DFT results

[harmonic transition-state theory on rev-vdW-DF2] decomposition of surface-bound P2 to 2 surface-bound phosphorus atoms on the Ru(10-15) facet (remark: this method missed its lab check on barriers; the saddle has no imaginary mode on a rigid slab): log10 of the forward rate constant in s⁻¹ at 200 °C = 12.5, log10 of the forward rate constant in s⁻¹ at 300 °C = 12.5, log10 of the forward rate constant in s⁻¹ at 400 °C = 12.5, log10 of the backward rate constant in site⁻¹ s⁻¹ at 300 °C and unit coverages = -3.0
[harmonic transition-state theory on RPBE//rev-vdW-DF2] CH2NH* dissociation to CH2N* + H* on the CoAl(110) surface exposing both Al and Co: log10 of the forward rate constant in s⁻¹ at 200 °C = 7.2, log10 of the forward rate constant in s⁻¹ at 300 °C = 8.3, log10 of the forward rate constant in s⁻¹ at 400 °C = 9.1, log10 of the backward rate constant in site⁻¹ s⁻¹ at 300 °C and unit coverages = 2.1, log₁₀ of the surface reaction probability per collision from the gas phase at 300 °C = -0.4